tetragonal PbTiO3 in P4mm by r²SCAN -> G 44 GPa, E 110 GPa; vs expt.: Young's modulus 81 GPa (298 K)
Th₂Si₃ in Imm2 by r²SCAN -> G 46 GPa, E 119 GPa
TlSc₄Se₃ in P6₃/mmc by r2SCAN+rVV10 -> G 44 GPa, E 112 GPa
Cs₂AgVS₄ in Fddd by r2SCAN+rVV10 -> G 7 GPa, E 19 GPa
ZrFeAl in Imma by r²SCAN -> G 86 GPa, E 209 GPa
InWO₄ in P-1 by PBEsol -> G 72 GPa, E 189 GPa
Fe₇Co₂₄Sn in Pm-3m by r²SCAN -> G 68 GPa, E 184 GPa
NaCu₃Sb₂ in R-3m by r²SCAN -> G 21 GPa, E 56 GPa
Ag₂CdAlTe₄ in I-42m, treated as non-magnetic by r2SCAN+rVV10 -> G 9.6 GPa, E 26.9 GPa
Sc₅Se₄ in I4/m by r²SCAN -> G 26 GPa, E 68 GPa
LiAlZrO₄ in Imma by r²SCAN -> G 79 GPa, E 196 GPa
Pt₂CuSn in I4/mmm by LDA -> G 61 GPa, E 168 GPa
Mo₃Al₄Ge₂ in C2 by r²SCAN -> G 102 GPa, E 254 GPa
NiIr₂ in Immm by r²SCAN -> G 170 GPa, E 435 GPa
Pb₃(BO₃)₂ in C2/m by r²SCAN -> G 16 GPa, E 42 GPa
Tm₆ReO₁₂ in R-3 by r²SCAN -> G 57 GPa, E 154 GPa
Ca₂PdAl₃ in Cm by r²SCAN -> G 30 GPa, E 78 GPa
K₅CuSb₂ in R-3m by r2SCAN+rVV10 -> G 6 GPa, E 16 GPa
Sc₂GeO₅ in C2/c by r²SCAN -> G 82 GPa, E 215 GPa
CuMn₃₁N₃₂ in I4/mmm by r²SCAN -> G 127 GPa, E 318 GPa
Zr₆C₂N in P4₂/mnm by r2SCAN+rVV10 -> G 95 GPa, E 240 GPa
NbPd₂Pt in I4/mmm by r²SCAN -> G 93 GPa, E 246 GPa
zinc tantalate (ZnTa₂O₆) in Pbcn by r²SCAN -> G 74 GPa, E 193 GPa
NbBe₁₆Sn₇Ge₈As₃₂ in P-4 by r²SCAN -> G 48 GPa, E 119 GPa
Sc₃Se₂S in Immm by r²SCAN -> G 50 GPa, E 126 GPa
Zr₂SnN in P6₃/mmc by r²SCAN -> G 78 GPa, E 198 GPa
Hf₃Be₂B₄ in C2/m by r²SCAN -> G 198 GPa, E 452 GPa
ScPd2Pb in Fm-3m by r²SCAN -> G 29 GPa, E 79 GPa
Sm2Ta3O8S2 in Pnnm by r²SCAN -> G 75 GPa, E 194 GPa
BiSc3Te2 in R-3m by r²SCAN -> G 38 GPa, E 95 GPa
Nb2Se2S in P21/m by r²SCAN -> G 49 GPa, E 121 GPa
Mg₃TaIr₄ in P4/mmm by r²SCAN -> G 105 GPa, E 267 GPa